Calculated properties

a-SiO2 (4.1 OH/nm²), C atom (in C2F3O2; bonded to 2 O and C) of the adsorbed product of the step OH* + CF3COOH → O2CCF3* + H2O, surface concentration Γ = 0.69 nm⁻² by r2SCAN on r2SCAN+rVV10 geometries (remark: one small patch, and a learned potential made the glass; the surface is metastable, as it has a lower form; the product may have lower forms; less sure, as electrons probably drifted into a level that the hole pulls down) → Bader charge of C (with the core hole, counting its charge) 0.63 e, adsorbate's gain of Bader electrons with the core hole (which overstates the charge transfer) 0.18